First-principles data

* beta-Ga$_2$O$_3$ [C2/m, #12], N$_{\mathrm{i}}$ defect, ground-state configuration along the migration path: r²SCAN (remark: a rival form or path lies close; not checked against measurements) lowest principal elastic dipole moment at charge +3 and E$_F$ = E$_v$ (positive sign: defect expands the lattice) 5.4 eV, middle eigenvalue of the elastic dipole tensor, charge state +3, E$_F$ at the valence band maximum (positive for lattice expansion) 9.9 eV, P$_{max}$(q = +3, E$_F$ = E$_{VBM}$), largest eigenvalue of the elastic dipole tensor (positive = expansion) 21.5 eV
* InGaZnO$_4$ [P2/m, #10], nearest-neighbor N$_{\mathrm{O}}$–N$_{\mathrm{O}}$ pair, ordered cations, ground-state configuration in each charge state: DD-r²SCAN (remark: the pair may not be bound; not checked against measurements) lowest principal elastic dipole moment at charge -2 and E$_F$ = E$_v$ (positive sign: defect expands the lattice) -1.5 eV, middle eigenvalue of the elastic dipole tensor, charge state -2, E$_F$ at the valence band maximum (positive for lattice expansion) 6.8 eV, P$_{max}$(q = -2, E$_F$ = E$_{VBM}$), largest eigenvalue of the elastic dipole tensor (positive = expansion) 7.4 eV